{"compound": "TiCu2Al", "space_group": "No. 194", "system": "(0001) in-plane biaxial strain of +1.5%", "method": "EAM (force field)", "energy relative to the unstrained cell [meV/atom]": 3.561, "mean in-plane stress, positive in tension [GPa]": 2.394}
{"compound": "SrP6", "space_group": "Fddd", "method": "PET-OMat-S (machine-learned potential)", "remark": "doubtful: it relaxed to a cell whose proportions differ from the given one's by over 8%", "lowest optical phonon at the zone centre (negative if imaginary) [cm⁻¹]": -47.44}
{"compound": "BaCo6As2", "space_group": "No. 123", "method": "PBEsol", "volume [Å³/atom]": 15}
{"compound": "HfVS3Te", "space_group": "No. 156", "system": "(0001) in-plane biaxial strain of +1.5%", "method": "TM", "density of states within about 0.2 eV of the Fermi level [states/eV per atom]": 0.444, "spin polarisation near the Fermi level [%]": 75.55, "largest spin moment on one atom [μB]": 1.333}
{"compound": "BaBiAlS4", "space_group": "No. 12", "method": "r2SCAN", "remark": "doubtful", "mean electron mass [m_e]": 0.48}
{"compound": "BiInAs2", "space_group": "R3m", "method": "LDA", "density of states within about 0.2 eV of the Fermi level [states/eV per atom]": 0.514, "mean Fermi velocity [10⁵ m/s]": 6.199}
{"compound": "Ni5Cu2Au2", "space_group": "No. 71", "system": "(001) in-plane biaxial strain of +1%", "method": "PBEsol", "density of states within about 0.2 eV of the Fermi level [states/eV per atom]": 1.386, "spin polarisation near the Fermi level [%]": -60.73, "largest spin moment on one atom [μB]": 0.366, "energy relative to the unstrained cell [meV/atom]": 2.363, "mean in-plane stress, positive in tension [GPa]": 3.099}
{"compound": "ZrSiS4", "space_group": "No. 88", "method": "HSE06", "volume [Å³/atom]": 19}
{"compound": "KNbS3", "space_group": "Amm2", "method": "PBEsol", "density [g/cm³]": 3.292, "mean distance to the nearest neighbour [Å]": 2.477, "lattice constant a [Å]": 4.632, "lattice constant b [Å]": 6.913, "lattice constant c [Å]": 7.191, "mean distance from the S site to its first shell of neighbours [Å]": 2.331}
{"compound": "SnPb3STe3", "space_group": "No. 156", "method": "SevenNet-l3i5 (machine-learned potential)", "energy of formation [eV/atom]": -0.3}
{"compound": "InAlAs2", "space_group": "P3m1", "system": "-2% biaxial strain in the (11-20) plane", "method": "HSE06", "calculated band gap [eV]": 1.5}
{"compound": "V2CrMn3", "space_group": "No. 166", "method": "PET-OMat-S (machine-learned potential)", "remark": "without LO-TO splitting", "top optical phonon [cm-1]": 406}
{"compound": "HfIrNi", "space_group": "No. 63", "method": "HSE06", "lowest optical phonon at the zone centre (negative if imaginary) [cm⁻¹]": 85.41}
{"compound": "Cs2PbHfSe4", "space_group": "No. 10", "method": "SCAN+rVV10", "energy of formation [eV/atom]": -1.3}
{"compound": "MgHfO3", "space_group": "P4mm", "method": "vdW-DF2", "remark": "doubtful: it relaxed to a cell whose proportions differ from the given one's by over 8%", "energy of formation [eV/atom]": -3.2}
{"compound": "AuNiPd2", "space_group": "No. 156", "method": "PET-OMat-S (machine-learned potential)", "lowest optical phonon at the zone centre (negative if imaginary) [cm⁻¹]": 50.25}